Calculated properties

When amorphous hafnium aluminum yttrium oxide (Hf0.69Al0.17Y0.14O1.845) is calculated with DFT (r2SCAN) (remark: a learned potential made the glass), the static relative permittivity εr is 17.0.
We ran DFT (r2SCAN) on amorphous As23S40Se37 (remark: a learned potential made the glass) and found that its static relative permittivity εr is 8.36.
When amorphous zirconium silicon lanthanum oxide (Zr0.55Si0.37La0.08O1.96) is calculated with DFT (r2SCAN) (remark: a learned potential made the glass), the static relative permittivity εr is 15.2.
When amorphous Ti-Sr-Ta-O (cation ratio Ti:Sr:Ta = 80:13:7) is calculated with r2SCAN with HSE06's shift (remark: a learned potential made the glass), the computed Tauc band gap is 4.21 eV and the refractive index (633 nm) is 2.308.
When amorphous In71Si24Sn5 oxide is calculated with r2SCAN with HSE06's shift (remark: a learned potential made the glass), the refractive index (633 nm) is 1.945.
We ran r2SCAN with HSE06's shift on amorphous tin indium hafnium zinc oxide (Sn0.41In0.28Hf0.24Zn0.07O1.79) (remark: a learned potential made the glass) and found that its computed Tauc band gap is 2.94 eV and its refractive index (633 nm) is 2.061.
When amorphous lanthanum titanium zirconium oxide (La0.38Ti0.33Zr0.29O1.81) is calculated with r2SCAN+rVV10 (remark: a learned potential made the glass), the mass density is 5.324 g/cm3, the Young's modulus of elasticity is 99.9 GPa, the avg. CN of cations is 6.37, the average nearest-neighbor bond length is 2.238 Å and the formation energy per atom is -3.63 eV/atom.
We ran DFT (r2SCAN) on amorphous indium aluminum silicon oxide (In0.66Al0.21Si0.13O1.565) (remark: a learned potential made the glass) and found that its static relative permittivity εr is 12.4.